Calculated properties

TiN (100), bare, reaction MoO2Cl2 → MoO2Cl* + Cl* at a full inhibitor layer of butyltrihydroxysilane (bound by Si(nBu)(OH)3 → SiC4H11O3* + ½ H2; 5.6 per nm²), less one molecule per cell,, 1.78 nm² cell, gas at 10 Pa
functional: transition-state theory on r²SCAN+rVV10
remark: not checked against measurements; from a constrained structure, not a true saddle; the product can fall back, so it assumes a further step that takes 1 s; with estimated vibrations
log10 of the net rate per site in s⁻¹, ignoring competing reactions (250 °C): -8.2
log10 of the net rate per site in s⁻¹, ignoring competing reactions (400 °C): -9.6
log10 of the net rate per site in s⁻¹, ignoring competing reactions (550 °C): -10.4

vanadium trialuminide (VAl3) (I4/mmm, No. 139), (001) face, outer planes as cut: AlV/Al2/AlV/Al2 at depths of 0.0/2.1/4.1/6.2 Å, axes: 3.8 × 3.8 × 8.3 Å
functional: rev-vdW-DF2
remark: not checked against measurements
work function: 4.58 eV

clean (010)-oriented NiSi surface (Pnma convention, b shorter than a and c), surface Ni atom (bonded to 4 Si, and to C of the adsorbate; 0.3 Å above the adsorbate-free surface's top heavy atom) beside reacted Cr(CO)6 (split into C5CrO5 (on Ni and Si) and CO (on Ni)), coverage 0.89 per nm²
functional: PBEsol ΔSCF on r²SCAN+rVV10 geometries
remark: its lab check passed, but had no case like this; the thin slab distorts; the surface is metastable, as it has a lower form; its calibration, in a metal, may not carry over; other products may be lower
core-level Ni 2p3/2 binding energy (from the Fermi level, calibrated to one measured line): 853.30 eV

monoclinic hafnium oxide, Al_Hf, charge +1
functional: HSE06
remark: rough, as a distortion around the defect is nearly unstable
stretching force constant between Al and O (the 7th nearest O): 0.3 eV/Å²

gas-phase dissociative ionization e⁻ + ZnEt2(AsH3) → ZnEt2 + AsH3⁺ + 2 e⁻
functional: ωB97M-V//ωB97X-D3(BJ)
remark: not checked against measurements
thermochemical threshold energy at 0 K: 9.81 eV

monoclinic Hf0.5Zr0.5O2, space group P21/c, doped with scandium (6.25% of cation sites) and containing 1.56% compensating oxygen vacancies, clamped to the polar phase's (111) plane at 0% biaxial strain, in its own lowest orientation, one quasi-random Hf15Zr15Sc2O63 cell
functional: r²SCAN+rVV10
remark: the monoclinic phase is strongly distorted
effective coordination number of Sc: 5.7
mean bond length of Sc: 2.122 Å
effective coordination number of Hf: 6.2
mean bond length of Hf: 2.113 Å
effective coordination number of Zr: 6.2
mean bond length of Zr: 2.131 Å

the aqueous cleavage of the Ti-N bond of Ti(NH2)3-NHTi(NH2)3 (a cluster model of a nitrogen-rich nitride of Ti) by HF2⁻, 3 further explicit waters, etchant at 1 mol/L, a path on which the metal first binds the new group
functional: ωB97M-V/SMD//B3LYP-D4
remark: this method missed its lab check; includes the metal's uptake of water; the metal may hold too few waters; forms with a further bridge, which can be much lower, were left out
electronic energy of the reactant complex relative to the separated reactants: -470.9 kJ/mol
electronic energy of the first transition state relative to the separated reactants (Ti-F forms): -446.9 kJ/mol
electronic energy of the intermediate relative to the separated reactants (with the bond whole and a new group other than water on the metal): -487.8 kJ/mol
electronic energy of the second transition state relative to the separated reactants (Ti-N breaks): -451.5 kJ/mol
electronic energy of the product complex relative to the separated reactants: -513.3 kJ/mol

bare amorphous InGaZnO4, In atom (bonded to 3 Cl, and to 2 O of the surface) of intact adsorbed InCl3, coverage 0.86 per nm²
functional: r²SCAN+rVV10
remark: one small patch, and a learned potential made the glass
shortest bond length In-Cl: 2.34 Å
longest bond length In-Cl: 2.56 Å
shortest bond length In-O (to the surface): 2.11 Å
longest bond length In-O (to the surface): 2.21 Å
height above the adsorbate-free surface's top heavy atom: 0.3 Å